DFT results

[DFT-r2SCAN] Mo₇Se₈ [P1̄]: cell volume per atom = 21 Å³/atom
[HSEsol] RbTh2P3 [P63/mmc]: E_form = -1.2 eV/atom
[DFT-r2SCAN] Zn₁₁BeTe₂Se₁₀ [P3m1]: net magnetization = 0.0 μB/atom
[r2SCAN+rVV10] LiCdGaS3 [Pnnm]: net magnetization = 0.0 μB/atom